{"formula": "LiTl2US4", "sg": "P2/m", "xc": "r2SCAN", "splitting between the top valence band and the next same-spin band [eV]": 0.03}
{"formula": "rhombohedral palladium scandium oxide PdSc₃O₆", "sg": "R3̄", "xc": "r2SCAN", "average partial charge on palladium by Bader partitioning [e]": 1.24, "average partial charge on scandium by Bader partitioning [e]": 2.10, "average partial charge on oxygen by Bader partitioning [e]": -1.26}